| Crystal | System | Method | Theoretical band-gap energy [eV] | experiment |
|---|---|---|---|---|
| chalcopyrite copper gallium selenide | +1.6% biaxial (110) strain at constant perpendicular cell length | HSE06 | 1.30 | unstrained CuGaSe2 (I-42d): band gap 1.63 eV |